Simulation summary

r2SCAN meta-GGA gives Pd2PtSn4 [C2/m] (constrained to the Pd2NiSn4 lattice) a ⟨dNN⟩ of 2.661 Å and a ⟨dNN⟩ (Pt site, 8-fold coordination) of 2.738 Å.

r2SCAN meta-GGA gives Al2Nb5W [P-4m2] (constrained to the WMo5Al2 lattice) a ⟨dNN⟩ of 2.526 Å and a ⟨dNN⟩ (Nb site, 14-fold coordination) of 2.879 Å.

DFT (PBEsol) predicts that BaGdS2 [R-3m] (-3.6% biaxial strain in (0001), no Poisson relaxation) has a ⟨dNN⟩ of 2.809 Å, a minimum distance from Gd to its nearest neighbors of 2.735 Å and a maximum first-shell bond length around gadolinium of 2.735 Å.

r2SCAN meta-GGA predicts that Sn7S5Se2 [R-3m] (on the lattice of Pb7S5Se2) has a ⟨dNN⟩ of 3.004 Å and a ⟨dNN⟩ (Sn site, 6-fold coordination) of 3.016 Å.

DFT (PBEsol) predicts that Fe2NiB [Pnma] (+4.5% shear strain between [001] and [100]) has a ⟨dNN⟩ of 2.027 Å, a minimum distance from B to its nearest neighbors of 1.980 Å and a maximum first-shell bond length around boron of 2.229 Å.

DFT (PBEsol) predicts that GeMn2 [P63/mmc] (-3% strain along the [0001] axis, no transverse cell relaxation) has a ⟨dNN⟩ of 2.390 Å, a minimum distance from Ge to its nearest neighbors of 2.376 Å and a maximum first-shell bond length around germanium of 2.666 Å.

r2SCAN meta-GGA predicts that AlPt2 [Pnma] (+1.5% biaxial strain in (100), no Poisson relaxation) has a ⟨dNN⟩ of 2.564 Å, a minimum distance from Al to its nearest neighbors of 2.563 Å and a maximum first-shell bond length around aluminum of 2.950 Å.

r2SCAN meta-GGA predicts that GePtTi [P4/nmm] (+2.25% biaxial strain in (001), no Poisson relaxation) has a ⟨dNN⟩ of 2.644 Å, a minimum distance from Ti to its nearest neighbors of 2.590 Å and a maximum first-shell bond length around titanium of 3.185 Å.

r2SCAN meta-GGA gives Nb2Mo5 [I4/mmm] (+1.6% uniaxial strain along [110], other dimensions held) a ⟨dNN⟩ of 2.744 Å, a minimum distance from Nb to its nearest neighbors of 2.775 Å and a maximum first-shell bond length around niobium of 2.827 Å.

r2SCAN meta-GGA predicts that AuV8 [I4/mmm] (+2% strain along the [001] axis, no transverse cell relaxation) has a ⟨dNN⟩ of 2.563 Å, a minimum distance from Au to its nearest neighbors of 2.707 Å and a maximum first-shell bond length around gold of 3.153 Å.

r2SCAN meta-GGA gives CoPd2Pt [I-4m2] (constrained to the CoPtNi2 lattice) a ⟨dNN⟩ of 2.565 Å and a ⟨dNN⟩ (Pd site, 12-fold coordination) of 2.567 Å.

r2SCAN meta-GGA predicts that CdLa2Rh3 [R-3m] (constrained to the La2Rh3Zn lattice) has a ⟨dNN⟩ of 2.696 Å and a ⟨dNN⟩ (Cd site, 6-fold coordination) of 2.591 Å.

r2SCAN meta-GGA gives In2S3Se3Zr2 [Pm] (+3% biaxial strain in (001), no Poisson relaxation) a ⟨dNN⟩ of 2.674 Å, a minimum distance from Se to its nearest neighbors of 2.766 Å and a maximum first-shell bond length around selenium of 2.844 Å.

r2SCAN meta-GGA predicts that Ti2Tl3 [Fdd2] (shear strain of +2.4% between the [001] and [010] directions) has a ⟨dNN⟩ of 2.914 Å, a minimum distance from Tl to its nearest neighbors of 2.899 Å and a maximum first-shell bond length around thallium of 3.450 Å.

r2SCAN meta-GGA gives a sheet of Sb4SSeTe4 (+2% uniaxial strain along a shortest lattice vector, other dimensions held) a ⟨dNN⟩ of 2.854 Å, a separation of the outermost nuclei along the surface normal of 7.288 Å, a minimum distance from Te to its nearest neighbors of 2.892 Å and a maximum first-shell bond length around tellurium of 3.333 Å.

DFT (PBEsol) predicts that TiSiO4 [Pmmm] (-3% biaxial strain in the (001) plane, other dimensions held) has a ⟨dNN⟩ of 1.796 Å, a minimum distance from Ti to its nearest neighbors of 1.851 Å and a maximum first-shell bond length around titanium of 1.926 Å.

r2SCAN meta-GGA predicts that Hg4Se5Sn [R-3m] (constrained to the Pb4SnSe5 lattice) has a ⟨dNN⟩ of 2.883 Å and a ⟨dNN⟩ (Hg site, 6-fold coordination) of 3.131 Å.

r2SCAN meta-GGA gives Al6TaV [Cmmm] (+2% biaxial strain in (010), no Poisson relaxation) a ⟨dNN⟩ of 2.670 Å, a minimum distance from V to its nearest neighbors of 2.628 Å and a maximum first-shell bond length around vanadium of 2.870 Å.

r2SCAN meta-GGA predicts that ZnRhTe [F-43m] (+2.4% biaxial strain in the (110) plane, other dimensions held) has a ⟨dNN⟩ of 2.688 Å, a minimum distance from Rh to its nearest neighbors of 2.687 Å and a maximum first-shell bond length around rhodium of 2.706 Å.

r2SCAN meta-GGA gives Ba2CaO6Ta [C2/m] (+1% biaxial strain in (001), no Poisson relaxation) a ⟨dNN⟩ of 2.181 Å, a minimum distance from Ta to its nearest neighbors of 1.995 Å and a maximum first-shell bond length around tantalum of 1.996 Å.

r2SCAN meta-GGA gives CrZnO2 [R-3m] (on the lattice of MoZnO2) a ⟨dNN⟩ of 2.051 Å and a ⟨dNN⟩ (Cr site, 6-fold coordination) of 1.936 Å.

rev-vdW-DF2 predicts that mercury oxide [Pnma] (constrained to the SnO lattice) (remark: doubtful) has a ⟨dNN⟩ of 2.416 Å and a ⟨dNN⟩ (Hg site, 3-fold coordination) of 2.508 Å.

r2SCAN meta-GGA gives AlAsCdTe [R3m] (constrained to the CdAlSbTe lattice) a ⟨dNN⟩ of 2.692 Å and a ⟨dNN⟩ (As site, 4-fold coordination) of 2.679 Å.

r2SCAN meta-GGA gives Hf3N2Ta2Zr3 [Fmmm] (constrained to the Zr3Ti3Ta2N2 lattice) a ⟨dNN⟩ of 2.308 Å and a ⟨dNN⟩ (Hf site, 2-fold coordination) of 2.084 Å.